First-principles data

r2SCAN on HSE06 geometries run on c-Si, Pt-C pair (Pt_Si–Cᵢ), charge +1, spin 1/2, about Cs symmetry, nucleus: Si with 1 C at 1.84 Å, 3 Si at 2.33 to 2.44 Å and 1 Pt at 2.68 Å, 1.84 Å from the atom with the most spin finished: net spin on the atom (in its Voronoi cell) = 0.003 electrons
rev-vdW-DF2 run on HfCl₃(ads) on HfN(100) with Hf/N termination finished: zero-point energy change on adsorption = 0.03 eV, net Bader charge on the adsorbate = -0.63 e, work function change on adsorption (one adsorbate per 1.03 nm²) = 0.65 eV, highest harmonic wavenumber of the adsorbate = 283 cm-1
binary-encounter-Bethe (BEB) theory on Hartree-Fock orbitals with an ωB97M-V threshold run on gaseous SiCl(NMe2), name: chloro(dimethylamido)silicon (remark: not checked against measurements) finished: total electron-impact ionization cross section at 70 eV = 13.8 Å², total electron-impact ionization cross section at 100 eV = 13.2 Å², total electron-impact ionization cross section at 200 eV = 10.3 Å², total electron-impact ionization cross section at 500 eV = 5.94 Å², total electron-impact ionization cross section at 1000 eV = 3.57 Å²
ωB97X-D3(BJ) run on gas-phase oxidative addition MoCp(CO)(NO) + SiH2Cl2 → Mo(SiH2Cl)CpCl(CO)(NO) finished: Si-Cl distance (reacting bond in the second reactant) = 2.04 Å, Si-Cl Mayer bond order (reacting bond in the second reactant) = 1.18, Hirshfeld charge on the Si in the second reactant = 0.35 e
r2SCAN meta-GGA run on IrSi (space group Pnma), free-standing 0.44 nm diameter [100] nanowire, 6 atoms per repeat, as Ir3Si3 finished: share of the bulk's bonds lost in the ideal cut (bonds of up to 2.89 Å) = 50 %, share of undercoordinated atoms in the ideal cut = 100 %
ωB97X-D3(BJ) run on gaseous Nb(NtBu)H3⁻, doublet, anion of: (tert-butylimido)trihydridoniobium finished: lowest Hirshfeld spin population on one lone H on the central Nb = 0.01, highest Hirshfeld spin population on one lone H on the central Nb = 0.03
HSE06-D3(BJ)//r2SCAN+rVV10 run on CoCl₂ (101̄4), reaction Co* + Cl* + H2(g) → CoH* + HCl(g) at a top Co atom (originally bonded to 5 Cl), 1.49 nm^2 surface supercell (remark: not checked against measurements; another spin state is close in energy) finished: reaction energy of the ligand's uptake = 1.79 eV
optB88-vdW//r2SCAN+rVV10 run on Ru(0001) (clean surface), reaction [C4H9S]* + HfCp2Cl2 → Cl* + [C4H9S]Hf(C5H5)2Cl (HfCp2Cl2 = dichlorobis(cyclopentadienyl)hafnium) at a full inhibitor layer of butanethiol (bound by BuSH → C4H9S* + ½ H2; 5.7 per nm²), simulation cell cross-section 1.57 nm² (remark: not checked against measurements; from a constrained structure, not a true saddle) finished: transition-state energy (relative to the separated reactants) = 7.06 eV, activation barrier (from the adsorbed state) = 7.77 eV
ωB97M-V//ωB97X-D3(BJ) run on gaseous SiO, name: silicon monoxide finished: ground-state spin multiplicity = 1
LAK + Boltzmann transport with a constant relaxation time run on Ti2GaC MAX phase (space group P63/mmc), r2SCAN structure (remark: the same calculation in r2SCAN missed its lab check on Hall coefficients for a constant mean free path; the mean Hall coefficient's sign depends on the scattering that is assumed; so anisotropic that a polycrystal's value can lie far from the mean) finished: ordinary weak-field Hall coefficient at 295 K (negative if electron-like) (field along a) = -4.12 ×10⁻¹⁰ m³/C, ordinary weak-field Hall coefficient at 295 K (negative if electron-like) (field along c) = 0.784 ×10⁻¹⁰ m³/C, ordinary weak-field Hall coefficient at 295 K (negative if electron-like) (averaged over directions) = -2.48 ×10⁻¹⁰ m³/C
r2SCAN meta-GGA run on HfO₂:Zr (Pca2₁, Zr on 75% of cation sites), zero pressure, single Zr₂₄Hf₈O₆₄ SQS realization, uniform (no nucleation or domain walls) switching via Pbcm with through-plane O displacement past the cations (remark: not checked against measurements) finished: switching barrier = 151.7 meV per formula unit, energy of the reversed state relative to the start, with the dopants left in place = 0.0 meV per formula unit, spontaneous polarization (half the charge switched along c) = 68.1 μC/cm²
GGA-PBEsol run on orthorhombic CsHg₂ (space group #74), r2SCAN-optimized geometry with lattice parameters a < b < c finished: product ρλ of resistivity and mean free path (constant mean free path, along a) = 22.6 ×10⁻¹⁶ Ω m², product ρλ of resistivity and mean free path (constant mean free path, along b) = 30.7 ×10⁻¹⁶ Ω m², product ρλ of resistivity and mean free path (constant mean free path, along c) = 33.5 ×10⁻¹⁶ Ω m², product ρλ of resistivity and mean free path (constant mean free path, from the conductivity's mean over directions) = 28.2 ×10⁻¹⁶ Ω m²
PBE0-D3(BJ)//ωB97X-D3(BJ) run on reactant complex of the gas-phase ligand exchange SiH3N(CH3)2 + Al(C2H5)3 → SiH2(CH2CH3)(N(CH3)2) + AlH(C2H5)2, multiplicity = 1 (remark: not checked against measurements) finished: enthalpy at 298 K relative to the separated reactants = -88.9 kJ/mol
r2SCAN meta-GGA run on rhenium at the coincidence-lattice interface of copper (111) with the (0001) face of β-phase Si₃N₄, A = 0.50 nm² per solute, coincidence lattice of 9:1 surface meshes, azimuthal rotation 0°, Si₃N₄ strained by -0.3% and -0.3% (remark: not checked against measurements; an idealized interface, with no sites tried inside the Si3N4; the conductor would break within itself first; the fracture surfaces are metastable; includes a transfer of charge that parted faces wouldn't have) finished: free-surface segregation energy from a substitutional site in bulk Cu (negative if bound) (solute on the Si3N4 fracture surface) = 0.06 eV
B2GP-PLYP-D3(BJ)//ωB97X-D3(BJ) run on gas-phase ion-pair formation e⁻ + ZrCp(NMe2) → Zr(NMe2)⁺ (rearranged) + Cp⁻ + e⁻ (remark: not checked against measurements) finished: thermochemical threshold energy at 0 K = 8.39 eV
scalar-relativistic r2SCAN run on V + Zr system (two neutral atoms in free space), lowest-lying state found, rV(r)/(Z_1Z_2) in atomic units (remark: not checked against measurements) finished: screening function (0.25 Å apart) = 0.180, screening function (0.3 Å apart) = 0.144, screening function (0.35 Å apart) = 0.113, screening function (0.4 Å apart) = 0.0891, screening function (0.45 Å apart) = 0.0718, screening function (0.5 Å apart) = 0.0587
PBEsol ΔSCF on r2SCAN+rVV10 geometries run on bare Mo(110) slab, Br atom (bonded to H, and to 2 Mo of the surface) of intact adsorbed HBr, adsorption density 0.89 nm⁻² (remark: at best metastable, as a reacted form is lower) finished: core-level Br 3d5/2 binding energy (from the Fermi level, calibrated to one measured line) = 70.96 eV
HSE06 on r2SCAN geometries run on non-crystalline In–Ga–Zn oxide with [In]:[Ga]:[Zn] = 4:2:3, O atom (bonded to 2 In and 1 Ga; 2.76 Å from the defect) at an O vacancy holding one H (charge -1; as H on metal; the missing O was bonded to 2 In and 1 Ga; nearest metals In at 1.9 Å, In at 2.1 Å, Ga at 2.9 Å, In at 3.1 Å and Ga at 3.2 Å) (remark: such values missed their lab check; a learned potential made the glass; it may ionize in a larger cell; metals trap two of the electrons, and in HSE06 such forms are almost never as stable as charge +1; includes a lasting rearrangement of the glass) finished: quadrupole coupling C_Q of ¹⁷O = 4.86 MHz
HSE06 on r2SCAN geometries run on non-crystalline In–Ga–Zn oxide with [In]:[Ga]:[Zn] = 5:1:3, O atom (bonded to 3 In and 1 Zn at 1.99 to 2.28 Å) (the higher in coupling of 2 such), non-defective cell, melt-quench realization 3 (remark: such values missed their lab check; a learned potential made the glass) finished: quadrupole coupling C_Q of ¹⁷O = 2.56 MHz
DD-RSH-CAM run on α-GeTe (space group #160), B at an interstitial site (Bᵢ) (remark: a lower state may be missing; spin-orbit coupling matters here, and is left out; this method missed its lab check) finished: transition level above valence band (0/-2) = 0.20 eV, transition level below conduction band (0/-2) = 0.35 eV
r2SCAN+rVV10 run on pristine (0001) facet of α-phase Al₂O₃, surface O atom (bonded to 5 Al; 2.2 Å below the adsorbate-free surface's top heavy atom) beside reacted Ta(NMe2)5 (split into C8H24N4Ta (on Al and O) and C2H6N (on Al)), adsorption density 0.73 nm⁻² (remark: other products may be lower) finished: shortest bond length O-Al = 1.87 Å, longest bond length O-Al = 2.15 Å
ωB97X-D3(BJ) run on pre-reactive complex of MoOF₄ and HOSiH₂OSiH₂OH leading to Mo(OSiH₂OSiH₂OH)(OH)F₄ in the gas phase, singlet; second reactant: a molecular model of a pair of neighbouring silanols; surface modeled: silica finished: H-O distance (bond that the reaction breaks) = 0.97 Å, H-O Mayer bond order (bond that the reaction breaks) = 0.90, Mo-O distance (bond that the reaction forms) = 2.37 Å, Mo-O Mayer bond order (bond that the reaction forms) = 0.28, H-O distance (bond that the reaction forms) = 4.45 Å, H-O Mayer bond order (bond that the reaction forms) = 0.00
PBE0-D3(BJ)/SMD//B3LYP-D4 run on water-induced Si–Cl scission in SiCl₂(OH)-Cl under aqueous conditions, +3 explicit H2O, pure H2O, associative (remark: this method missed its lab check) finished: Gibbs energy of the reactant complex relative to the separated reactants (25 °C) = 3.0 kJ/mol, Gibbs energy of the first transition state relative to the separated reactants (Si-O forms, 25 °C) = 39.1 kJ/mol, Gibbs energy of the first intermediate relative to the separated reactants (adduct, 25 °C) = 18.2 kJ/mol, Gibbs energy of the second intermediate relative to the separated reactants (adduct, 25 °C) = 4.1 kJ/mol, Gibbs energy of the third transition state relative to the separated reactants (Si-Cl breaks, 25 °C) = 5.7 kJ/mol, Gibbs energy of the product complex relative to the separated reactants (25 °C) = -41.2 kJ/mol
r2SCAN meta-GGA run on Pb segregated to a substitutional site at the Σ5 (210)[001] STGB in fcc Cu, 0.14 nm² of boundary per Pb atom, tensile test along the boundary normal at T = 0 K, in-plane lattice constants held fixed, 30-site bicrystal, shortest in-plane dimension 3.6 Å, boundary separation 12 Å (remark: not checked against measurements; usually a few % past an instability) finished: ideal tensile strength (the highest normal stress) = 9.1 GPa